DFT results

- Tl2Se5 (space group C2/m): the study of doping limits (r2SCAN+rVV10, against HSE06's band edges) p-type doping limit relative to the valence band maximum -0.28 eV
- Zn2Ti3O8 (space group P4332): the study of doping limits (r2SCAN, against HSE06's band edges) p-type doping limit relative to the valence band maximum 2.32 eV, n-type Fermi-level pinning position below the conduction band edge 0.05 eV
- Ga2SiTe (space group P-4m2): the study of doping limits (r2SCAN+rVV10, against HSE06's band edges) p-type doping limit relative to the valence band maximum 0.18 eV, n-type Fermi-level pinning position below the conduction band edge -0.19 eV
- Ag2SnTe2S (space group Cmc2_1): the study of doping limits (r2SCAN, against HSE06's band edges) p-type doping limit relative to the valence band maximum -0.05 eV
- Al2SnTe (space group I-42d): the study of doping limits (r2SCAN+rVV10, against HSE06's band edges) p-type doping limit relative to the valence band maximum 0.27 eV, n-type Fermi-level pinning position below the conduction band edge 0.41 eV
- Zn2TeS (space group I-42d): the study of doping limits (r2SCAN, against HSE06's band edges) p-type doping limit relative to the valence band maximum -0.41 eV, n-type Fermi-level pinning position below the conduction band edge 0.24 eV, min(n-type doping limit below CBM, p-type doping limit above VBM) -0.41 eV
- CdIn2GeN4 (space group Pmn2_1): the study of doping limits (r2SCAN, against HSE06's band edges) p-type doping limit relative to the valence band maximum 2.20 eV, n-type Fermi-level pinning position below the conduction band edge -1.68 eV, max(n-type doping limit below CBM, p-type doping limit above VBM) 2.20 eV
- Cs2SiSe4 (space group C2/m): the study of doping limits (r2SCAN+rVV10, against HSE06's band edges) p-type doping limit relative to the valence band maximum -0.23 eV
- BiGeTe3 (space group R-3): the study of doping limits (r2SCAN+rVV10, against HSE06's band edges) p-type doping limit relative to the valence band maximum -0.34 eV
- zinc-blende CdTe (space group F-43m): the study of doping limits (r2SCAN+rVV10, against HSE06's band edges) p-type doping limit relative to the valence band maximum -0.25 eV, n-type Fermi-level pinning position below the conduction band edge -0.28 eV, max(n-type doping limit below CBM, p-type doping limit above VBM) -0.25 eV
- ZnBeTe2 (space group I-42d): the study of doping limits (r2SCAN, against HSE06's band edges) p-type doping limit relative to the valence band maximum -0.71 eV, n-type Fermi-level pinning position below the conduction band edge 0.91 eV, min(n-type doping limit below CBM, p-type doping limit above VBM) -0.71 eV
- LaY3Sc4O12 (space group Pm): the study of doping limits (r2SCAN, against HSE06's band edges) p-type doping limit relative to the valence band maximum 0.79 eV
- Ba4Lu6O13 (space group Iba2): the study of doping limits (r2SCAN, against HSE06's band edges) p-type doping limit relative to the valence band maximum 0.39 eV, min(n-type doping limit below CBM, p-type doping limit above VBM) 0.39 eV
- YMoB4 (space group Pbam): the study of doping limits (r2SCAN+rVV10, against HSE06's band edges) p-type doping limit relative to the valence band maximum -1.36 eV, min(n-type doping limit below CBM, p-type doping limit above VBM) -1.36 eV
- CuHg2AlTe4 (space group I-4): the study of doping limits (r2SCAN+rVV10, against HSE06's band edges) p-type doping limit relative to the valence band maximum 0.04 eV, n-type Fermi-level pinning position below the conduction band edge 0.35 eV, max(n-type doping limit below CBM, p-type doping limit above VBM) 0.35 eV
- CsAgO (space group I4/mmm): the study of doping limits (r2SCAN, against HSE06's band edges) p-type doping limit relative to the valence band maximum 0.01 eV, n-type Fermi-level pinning position below the conduction band edge 0.18 eV
- HfSnS3 (space group Pnma): the study of doping limits (r2SCAN+rVV10, against HSE06's band edges) p-type doping limit relative to the valence band maximum 0.04 eV, n-type Fermi-level pinning position below the conduction band edge -0.023 eV
- CuMg2GaSe4 (space group I-42m): the study of doping limits (r2SCAN, against HSE06's band edges) p-type doping limit relative to the valence band maximum 0.61 eV, n-type Fermi-level pinning position below the conduction band edge 0.57 eV, min(n-type doping limit below CBM, p-type doping limit above VBM) 0.57 eV
- MgCd4Te5 (space group R3m): the study of doping limits (r2SCAN+rVV10, against HSE06's band edges) p-type doping limit relative to the valence band maximum -0.06 eV, n-type Fermi-level pinning position below the conduction band edge -0.147 eV
- monoclinic yttrium oxytungstate: the study of doping limits (r2SCAN, against HSE06's band edges) p-type doping limit relative to the valence band maximum 1.49 eV
- Sr2HfO4 (space group Pbam): the study of doping limits (r2SCAN, against HSE06's band edges) p-type doping limit relative to the valence band maximum 0.91 eV, n-type Fermi-level pinning position below the conduction band edge 0.14 eV, min(n-type doping limit below CBM, p-type doping limit above VBM) 0.14 eV
- ZnGa2GeN4 (space group P1): the study of doping limits (r2SCAN, against HSE06's band edges) p-type doping limit relative to the valence band maximum 1.83 eV, n-type Fermi-level pinning position below the conduction band edge 0.71 eV
- InSbSe (space group C2/m): the study of doping limits (r2SCAN+rVV10, against HSE06's band edges) p-type doping limit relative to the valence band maximum -0.05 eV
- geikielite (magnesium titanate) (space group R-3): the study of doping limits (r2SCAN, against HSE06's band edges) p-type doping limit relative to the valence band maximum 2.07 eV, n-type Fermi-level pinning position below the conduction band edge 0.31 eV